First-principles data

When intermetallic CaAuZn₂ (Cmcm) is calculated with r²SCAN, the field gradient Vzz (Au) is -14.6 ×10²¹ V/m², the field gradient's asymmetry (Au) is 0.34, the quadrupole coupling size (Au) is 193 MHz and the highest NQR line (Au) is 98.6 MHz. When electron carriers in half-Heusler VCoSn (F4̄3m) is calculated with HSE06 + spin-orbit coupling, the Seebeck coefficient at 900 K (doping 1e+18 per cm³) is -643 μV/K, the Seebeck coefficient at 900 K (doping 1e+19 per cm³) is -581 μV/K, the Seebeck coefficient at 900 K (doping 1e+20 per cm³) is -386 μV/K and the Seebeck coefficient at 900 K (doping 1e+21 per cm³) is -200 μV/K. We ran HSE06 + spin-orbit coupling on gallium nitride/In₀.₁₂₅Al₀.₆₈₇₅Ga₀.₁₈₇₅N on a (0001) GaN substrate and found that its electron barrier from the first layer into the second is 0.371 eV and its calculated second layer's gap is 3.979 eV. We ran r2SCAN + spin-orbit coupling on the iron cobalt nickel nitride Fe₂CoNiN (P4/mmm) and found that its magnetic anisotropy constant is -0.098 MJ/m³ and its magnetic anisotropy energy is -0.011 meV per magnetic atom.